Simulation summary

PBE gives NaSnS₂ (P4/mmm) a N(E) within ~0.4 eV of EF of 0.279 states/eV per atom.
r²SCAN gives Si₅CGe₄ (R3m) (+2% [0001] uniaxial strain) a lattice constant a of 3.763 Å, a unit-cell parameter c of 47.29 Å, a ρ of 3.805 g/cm3, an average distance from each atom to its closest neighbor of 2.253 Å, a shortest bond length from C to its first coordination sphere of 1.917 Å and a maximum first-shell C–neighbour separation r_max of 1.917 Å.